Calculated properties

MnPt4Cd3 (Pmmm) by DFT-r2SCAN => density 14.72 g/cm³, mean distance to the nearest neighbour 2.783 Å, lattice constant a 3.764 Å, lattice constant b 4.200 Å, lattice constant c 8.369 Å, mean distance from the Cd site to its 12 nearest neighbours 2.876 Å
CuPd₅ (P-6m2) by DFT-r2SCAN => density 11.39 g/cm³, mean distance to the nearest neighbour 2.672 Å, lattice constant a 2.726 Å, lattice constant c 13.50 Å, mean distance from the Pd site to its 12 nearest neighbours 2.749 Å
ZnSe (I4/m) by DFT-HSE06 => density 4.343 g/cm³, mean distance to the nearest neighbour 2.429 Å, lattice constant a 10.45 Å, lattice constant c 4.044 Å, mean distance from the Se site to its 4 nearest neighbours 2.483 Å; vs expt.: ZnSe (F-43m): density 5.263 g/cm³
AgF₆GeTl (F-43m) by DFT-PBEsol => density 5.487 g/cm³, mean distance to the nearest neighbour 2.018 Å, lattice constant a 8.452 Å, mean distance from the Ag site to its 6 nearest neighbours 2.403 Å
PbRh₂S₆ (P-31m) by DFT-r2SCAN => density 5.759 g/cm³, mean distance to the nearest neighbour 2.316 Å, lattice constant a 6.751 Å, lattice constant c 4.423 Å, mean distance from the Rh site to its 6 nearest neighbours 2.421 Å
Al₃Bi₂P₃S₃ (Pmm2) by DFT-r2SCAN => density 4.021 g/cm³, mean distance to the nearest neighbour 2.395 Å, lattice constant a 4.023 Å, lattice constant b 12.80 Å, lattice constant c 5.518 Å, mean distance from the Bi site to its 4 nearest neighbours 2.731 Å
BBrH₅N (Cmc2₁) by HSE06+D3 => density 2.070 g/cm³, mean distance to the nearest neighbour 1.220 Å, lattice constant a 6.838 Å, lattice constant b 6.181 Å, lattice constant c 8.332 Å, mean distance from the Br site to its first shell of neighbours 2.071 Å
CrN₆Nb₃Zr₂ (P3m1) by DFT-PBEsol => density 7.835 g/cm³, mean distance to the nearest neighbour 2.173 Å, lattice constant a 3.118 Å, lattice constant c 15.04 Å, mean distance from the Zr site to its 6 nearest neighbours 2.253 Å
Cu₃La₃Sb₄ (I-43d), -1.5% biaxial strain in the (110) plane by DFT-r2SCAN => density 7.679 g/cm³, mean distance to the nearest neighbour 2.791 Å, shortest distance from Cu to its first shell of neighbours 2.699 Å, longest distance from Cu to its first shell of neighbours 3.030 Å, strain normal to the (110) plane 0.917 %
Co₃Mn₃Ni₂ (Immm) by DFT-PBEsol => density 8.758 g/cm³, mean distance to the nearest neighbour 2.398 Å, lattice constant a 2.922 Å, lattice constant b 3.868 Å, mean distance from the Mn site to its first shell of neighbours 2.545 Å
Ge₂Ta₃Zr (Fmm2) by DFT-r2SCAN => density 12.36 g/cm³, mean distance to the nearest neighbour 2.684 Å, lattice constant a 5.267 Å, lattice constant b 8.967 Å, lattice constant c 8.867 Å, mean distance from the Ge site to its 10 nearest neighbours 2.697 Å
CrSeS (P3m1) by r2SCAN+rVV10 => density 4.787 g/cm³, mean distance to the nearest neighbour 2.392 Å, lattice constant a 3.416 Å, lattice constant c 5.595 Å, mean distance from the Cr site to its 6 nearest neighbours 2.421 Å
AgFeRh₂ (P4/mmm) by DFT-PBEsol (remark: not the ground state) => density 11.29 g/cm³, mean distance to the nearest neighbour 2.558 Å, lattice constant a 2.684 Å, lattice constant c 7.547 Å, mean distance from the Rh site to its 12 nearest neighbours 2.682 Å
Ni₃PtSi₂ (P-6m2) by DFT-r2SCAN => density 9.947 g/cm³, mean distance to the nearest neighbour 2.352 Å, lattice constant a 3.999 Å, lattice constant c 5.152 Å, mean distance from the Pt site to its 11 nearest neighbours 2.559 Å
Al₃B₂Sb₅ (I-4m2) by DFT-HSE06 => density 4.843 g/cm³, mean distance to the nearest neighbour 2.490 Å, lattice constant a 4.059 Å, lattice constant c 29.60 Å, mean distance from the Sb site to its 4 nearest neighbours 2.517 Å
Ga2AlN3 (Cm) by DFT-PBEsol => density 5.214 g/cm³, mean distance to the nearest neighbour 1.916 Å, lattice constant a 11.62 Å, lattice constant b 3.158 Å, lattice constant c 7.494 Å, β of the conventional cell 105.1 °